ScCu2AlO4 [P-3m1], neutral O vacancy (next to 1 Cu and 3 Sc), 32-atom cell
functional: HSE06
computed largest energy gap near the Fermi level: 2.165 eV
computed E_gap (HOMO-LUMO): 2.165 eV

ordered SrHf0.5Zr0.5O3 [C2/m], neutral O self-interstitial (O_i), 30-atom cell
functional: GGA-PBE
computed largest energy gap near the Fermi level: 3.855 eV
computed E_gap (HOMO-LUMO): 3.855 eV

β-Si3N4 [P63/m]
functional: HSEsol
computed largest energy gap near the Fermi level: 5.612 eV
computed E_gap (HOMO-LUMO): 5.612 eV
experiment: Si3N4 (amorphous): band gap = 5.0 eV (298 K)

ordered GaAs0.8Sb0.2 [Cm]
functional: HSE06@PBE
computed largest energy gap near the Fermi level: 1.005 eV
computed E_gap (HOMO-LUMO): 1.005 eV

ScIn3O6 [R3], Cd on the In site (Cd_In) (site 2 of 3), 8.33% Cd
functional: GGA-PBEsol
computed largest energy gap near the Fermi level: 1.866 eV
computed E_gap (HOMO-LUMO): 0.000 eV

InAlBN3 [Cm], Si substituting for N (site 1 of 6), 5.56% Si
functional: GGA-PBEsol
computed largest energy gap near the Fermi level: 0.514 eV
computed E_gap (HOMO-LUMO): 0.000 eV

ordered Si0.125Ge0.875 [Cmm2], under -1% of biaxial strain in the (110) plane
functional: HSE06
computed largest energy gap near the Fermi level: 0.767 eV
computed E_gap (HOMO-LUMO): 0.767 eV

NaLaScNbO6 [C2/m], Ca substituting for La, 1 in 4
functional: GGA-PBEsol
remark: doubtful: the cells may differ in a second way, such as a distortion that only some of them made, so their differences needn't come from the stated change
computed largest energy gap near the Fermi level: 3.285 eV